Calculated properties

Ga-III (1 1 0) surface, d_slab = 9.9 Å
functional: PBEsol+D3
vacuum work function: 4.4 eV
measured: Ga (Cmce): work function 4.25 eV